DFT results

* ZrO2 (polar orthorhombic, Pca2_1) co-doped with La on 6.25% and Ge on 3.12% of cation sites, with charge-compensating vacancies on 1.56% of the O sublattice, zero stress, one Zr29La2GeO63 SQS supercell, coherent switching path through the t-phase: HSE06 on r2SCAN+rVV10 geometries (remark: not checked against measurements; probably an upper bound) polarization switching barrier 26.3 meV per formula unit
* polar orthorhombic (Pca21) ZrO2 with Ca on 3.12% of the cation sites and compensating vacancies on 1.56% of the O sites, (001) film at -1% biaxial strain, one quasi-random Zr31CaO63 cell, lowest unconstrained path found for polarization reversal in 32 formula units: r2SCAN+rVV10 (remark: not checked against measurements) polarization switching barrier 26.9 meV per formula unit
* ferroelectric orthorhombic (Pca2_1) HfO2 with 1.56% uncompensated oxygen vacancies (per O site), (111) film at +2% biaxial strain, Hf32O63 cell, uniform polarization reversal with oxygen crossing the cation planes, through Pbcm: r2SCAN+rVV10 (remark: not checked against measurements) polarization switching barrier 179.0 meV per formula unit, E_reversed − E_initial (dopants fixed in place) 0.1 meV per formula unit, Ps along c (ΔP/2) 70.9 μC/cm², out-of-plane Ps 40.4 μC/cm²
* Ga/Nb co-substituted Pca2₁ HfO2 (Ga on 12.5% of cation sites, Nb on 12.5% of cation sites), zero stress, one Hf24Ga4Nb4O64 SQS supercell, coherent switching path through the t-phase: HSE06 on r2SCAN+rVV10 geometries (remark: not checked against measurements; the tetragonal structure is distorted) polarization switching barrier 12.4 meV per formula unit
* wurtzite Al0.67Sc0.33N with hafnium substituted on 6.25% of cation sites and a compensating cation-vacancy concentration of 2.08% of cation sites, zero external stress, single Al28Sc16Hf3N48 SQS cell, lowest-lying free (unconstrained) switching path found, 48-f.u. cell: HSE06 on r2SCAN+rVV10 geometries (remark: not checked against measurements) polarization switching barrier 45.0 meV per formula unit
* polar orthorhombic (Pca21) ZrO2 with Y on 6.25% of the cation sites and compensating vacancies on 1.56% of the O sites, (111) film at 0% biaxial strain, one quasi-random Zr30Y2O63 cell, uniform polarization reversal through the tetragonal structure: r2SCAN (remark: not checked against measurements) polarization switching barrier 31.9 meV per formula unit, E_reversed − E_initial (dopants fixed in place) 14.0 meV per formula unit, Ps along c (ΔP/2) 46.2 μC/cm²
* w-GaN:Lu with Lu at 4.17% of cation sites, zero external stress, single Ga46Lu2N48 SQS cell, lowest-lying free (unconstrained) switching path found, 48-f.u. cell: r2SCAN (remark: not checked against measurements) polarization switching barrier 108.6 meV per formula unit
* wurtzite GaN with Lu on 16.7% of the cation sites, (0001) film at -1% biaxial strain, one quasi-random Ga40Lu8N48 cell, uniform polarization reversal through the layered hexagonal structure: r2SCAN (remark: not checked against measurements) polarization switching barrier 496.8 meV per formula unit, E_reversed − E_initial (dopants fixed in place) 1.9 meV per formula unit, Ps along c (ΔP/2) 127.1 μC/cm²
* polar orthorhombic (Pca21) HfO2 with La on 12.5% of the cation sites and W on 6.25% of the cation sites, stress-free, one quasi-random Hf26La4W2O64 cell, uniform polarization reversal with the polar and spacer layers swapping roles: HSE06 on r2SCAN+rVV10 geometries (remark: not checked against measurements; may be too low, as this method's own top may lie elsewhere; another path to the same state is lower) polarization switching barrier 24.1 meV per formula unit
* polar orthorhombic (Pca21) ZrO2 with In on 12.5% of the cation sites and compensating vacancies on 3.12% of the O sites, stress-free, one quasi-random Zr28In4O62 cell, lowest unconstrained path found for polarization reversal in 32 formula units: HSE06 on r2SCAN+rVV10 geometries (remark: not checked against measurements) polarization switching barrier 27.7 meV per formula unit
* polar orthorhombic Hf0.5Zr0.5O2 (space group 29) with cation-site Gd at 6.25% and compensating O vacancies on 1.56% of the O sublattice, (111) film biaxially strained by -1%, one Hf15Zr15Gd2O63 SQS, P reversal in 32 f.u., lowest path found, path unconstrained: PBEsol (remark: not checked against measurements) polarization switching barrier 40.0 meV per formula unit
* polar orthorhombic (Pca21) HfO2 with Lu on 12.5% of the cation sites and Ta on 12.5% of the cation sites, stress-free, one quasi-random Hf24Lu4Ta4O64 cell, lowest unconstrained path found for polarization reversal in 32 formula units: PBEsol (remark: not checked against measurements) polarization switching barrier 50.9 meV per formula unit
* w-GaN:Nd with Nd at 16.7% of cation sites, cell relaxed to zero stress, single Ga40Nd8N48 SQS, all units switched together via the layered hexagonal phase: LDA (remark: not checked against measurements) polarization switching barrier 382.2 meV per formula unit, E_reversed − E_initial (dopants fixed in place) 7.0 meV per formula unit, Ps along c (ΔP/2) 122.3 μC/cm²
* polar orthorhombic ZrO2 (space group 29) with cation-site Ba at 3.12% and compensating O vacancies on 1.56% of the O sublattice, zero external stress, single Zr31BaO63 SQS cell, lowest-lying free (unconstrained) switching path found, 32-f.u. cell: r2SCAN (remark: not checked against measurements) polarization switching barrier 43.6 meV per formula unit
* o-HfO2 (Pca21) with 12.5 cation % Al filled layer by layer into adjacent cation planes stacked along [001] and compensating vacancies at 3.12% of the O positions, mechanically free, Hf28Al4O62 cell, lowest of the unconstrained pathways found for reversing the polarization of 32 formula units: r2SCAN (remark: not checked against measurements) polarization switching barrier 33.5 meV per formula unit
* polar orthorhombic HfO2 (space group 29) with cation-site Sr at 3.12% and compensating O vacancies on 1.56% of the O sublattice, (001) layer under equibiaxial strain of -1%, one Hf31SrO63 special quasi-random cell, domain-wall-free switching through Pbcm with oxygen displaced across the cation layers: LDA (remark: not checked against measurements) polarization switching barrier 152.7 meV per formula unit, E_reversed − E_initial (dopants fixed in place) -0.2 meV per formula unit, Ps along c (ΔP/2) 65.2 μC/cm²
* Ce-alloyed polar Pca2₁ ZrO2 with Ce on 6.25% of cation sites, biaxially strained (-1%) (001) film, single Zr30Ce2O64 SQS, coherent polarization reversal through the tetragonal structure: HSE06 on r2SCAN+rVV10 geometries (remark: not checked against measurements) polarization switching barrier 32.6 meV per formula unit
* polar orthorhombic ZrO2 (space group 29) with cation-site Ba at 3.12% and compensating O vacancies on 1.56% of the O sublattice, (001) thin film, in-plane biaxial strain +2%, one Zr31BaO63 quasirandom supercell, homogeneous ferroelectric switching along the polar/spacer layer-exchange path: PBEsol (remark: not checked against measurements) polarization switching barrier 21.0 meV per formula unit, E_reversed − E_initial (dopants fixed in place) 17.7 meV per formula unit, Ps along c (ΔP/2) 41.6 μC/cm²
* polar orthorhombic Hf0.5Zr0.5O2 (space group 29) with cation-site Y at 6.25% and compensating O vacancies on 1.56% of the O sublattice, biaxially strained (0%) (111) film, single Hf15Zr15Y2O63 SQS, coherent polarization reversal through the tetragonal structure: r2SCAN (remark: not checked against measurements) polarization switching barrier 48.3 meV per formula unit, E_reversed − E_initial (dopants fixed in place) 16.3 meV per formula unit, Ps along c (ΔP/2) 47.1 μC/cm²
* polar orthorhombic (Pca21) HfO2 with Ce on 6.25% of the cation sites, (111) film at -1% biaxial strain, one quasi-random Hf30Ce2O64 cell, uniform polarization reversal through the tetragonal structure: PBEsol (remark: not checked against measurements) polarization switching barrier 67.4 meV per formula unit, E_reversed − E_initial (dopants fixed in place) 5.6 meV per formula unit, Ps along c (ΔP/2) 53.7 μC/cm²
* w-Al0.67Sc0.33N:Y with Y at 4.17% of cation sites, zero external stress, single Al30Sc16Y2N48 SQS cell, lowest-lying free (unconstrained) switching path found, 48-f.u. cell: HSE06 on r2SCAN+rVV10 geometries (remark: not checked against measurements) polarization switching barrier 58.8 meV per formula unit
* Ti-alloyed polar Pca2₁ Hf0.5Zr0.5O2 with Ti on 6.25% of cation sites, (001) thin film, in-plane biaxial strain +1%, one Hf15Zr15Ti2O64 quasirandom supercell, homogeneous ferroelectric switching along the polar/spacer layer-exchange path: LDA (remark: not checked against measurements) polarization switching barrier 38.7 meV per formula unit, E_reversed − E_initial (dopants fixed in place) -0.1 meV per formula unit, Ps along c (ΔP/2) 53.5 μC/cm²
* Ce-alloyed polar Pca2₁ Hf0.5Zr0.5O2 with Ce on 6.25% of cation sites, (111) film biaxially strained by 0%, one Hf15Zr15Ce2O64 SQS, P reversal in 32 f.u., lowest path found, path unconstrained: r2SCAN+rVV10 (remark: not checked against measurements) polarization switching barrier 48.1 meV per formula unit
* Pca2_1 ZrO2:Sn with 6.25% Sn on the cation sublattice and 3.12% uncompensated O vacancies on the O sublattice, stress-free, one Zr30Sn2O62 SQS, homogeneous ferroelectric reversal, oxygen shifting across the cation planes via the Pbcm phase: r2SCAN (remark: not checked against measurements) polarization switching barrier 126.0 meV per formula unit, E_reversed − E_initial (dopants fixed in place) 0.0 meV per formula unit, Ps along c (ΔP/2) 67.5 μC/cm²